[MACE-MPA-0 (machine-learned potential)] AuInO2 (R-3m, rhombohedral): volume per atom = 15.6 Å^3/atom
[DFT (LDA)] 27R-SiC (R3m), -1% uniaxial strain along [1-100]: reciprocal of the direction-averaged inverse hole effective mass = 0.719 m₀; vs lab value: unstrained SiC (alpha, wurtzite, P63mc): hole mass 1 m_e (300 K)
[revTPSS] BaNbSb2 (I4/mmm, tetragonal): calculated band-gap energy = 0.00 eV
[PBE+D3(BJ)] hafnium silicon telluride (HfSiTe) (P4/nmm, tetragonal), -3% [110] uniaxial strain: DOS within ~0.2 eV of EF = 0.206 states/eV per atom, strain energy per atom = 11.68 meV per atom, uniaxial normal stress (compression negative) = -6.016 GPa